Computed values

DFT-r2SCAN run on orthorhombic ZnVO(AsO₄) (Pnma) finished: average Bader charge of Zn = 1.38 e, average Bader charge of V = 1.96 e, average Bader charge of As = 2.83 e, average Bader charge of O = -1.23 e
DFT-r2SCAN run on monoclinic ordered AgGa₂.₅Al₂.₅ (C2/m) finished: average Bader charge of Ag = -0.83 e, average Bader charge of Ga = -0.38 e, average Bader charge of Al = 0.72 e
DFT-r2SCAN run on hexagonal KGe₃TaO₉ (P6̄c2) finished: average Bader charge of K = 0.91 e, average Bader charge of Ge = 2.53 e, average Bader charge of Ta = 3.13 e, average Bader charge of O = -1.29 e
DFT-r2SCAN run on monoclinic BaCo₂Sn₂ (C2/c) finished: average Bader charge of Ba = 1.28 e, average Bader charge of Co = -0.25 e, average Bader charge of Sn = -0.39 e
DFT-r2SCAN run on orthorhombic Cu₂MgO₄ (Imma) finished: average Bader charge of Cu = 1.34 e, average Bader charge of Mg = 1.75 e, average Bader charge of O = -1.11 e
r2SCAN+rVV10 run on Cd7ZnTe8 (F-43m) finished: average Bader charge of Cd = 0.60 e, average Bader charge of Zn = 0.63 e, average Bader charge of Te = -0.61 e
r2SCAN+U run on crednerite CuMnO₂ finished: average Bader charge of Cu = 0.62 e, average Bader charge of Mn = 1.81 e, average Bader charge of O = -1.21 e
DFT-r2SCAN run on rhombohedral Mg₂Ga₁₃ (R3̄m) finished: average Bader charge of Mg = 1.57 e, average Bader charge of Ga = -0.24 e
DFT-r2SCAN run on orthorhombic SrLa₂H₈ (Immm) finished: average Bader charge of Sr = 1.50 e, average Bader charge of La = 1.85 e, average Bader charge of H = -0.65 e
DFT-r2SCAN run on trigonal CaMg₂N₂ (P3̄m1) finished: average Bader charge of Ca = 1.43 e, average Bader charge of Mg = 1.64 e, average Bader charge of N = -2.36 e
DFT-r2SCAN run on rhombohedral Hf₃Zn₇Al₂ (R3̄m) finished: average Bader charge of Hf = 1.16 e, average Bader charge of Zn = -0.65 e, average Bader charge of Al = 0.52 e
DFT-r2SCAN run on tetragonal EuAg₂Si₂ (I4/mmm) finished: average Bader charge of Eu = 1.39 e, average Bader charge of Ag = -0.33 e, average Bader charge of Si = -0.36 e
DFT-r2SCAN run on ZrTi2Pd4Sb4 (Pm) finished: average Bader charge of Zr = 1.62 e, average Bader charge of Ti = 1.34 e, average Bader charge of Pd = -0.67 e, average Bader charge of Sb = -0.41 e
r2SCAN+U run on Ba5V5O14 (C2) finished: average Bader charge of Ba = 1.60 e, average Bader charge of V = 2.01 e, average Bader charge of O = -1.29 e
DFT-r2SCAN run on hexagonal Zr₄W₃ (P6/mmm) finished: average Bader charge of Zr = 0.83 e, average Bader charge of W = -1.11 e
DFT-r2SCAN run on orthorhombic MgVO(AsO₄) (P2₁2₁2₁) finished: average Bader charge of Mg = 1.77 e, average Bader charge of V = 1.94 e, average Bader charge of As = 2.84 e, average Bader charge of O = -1.31 e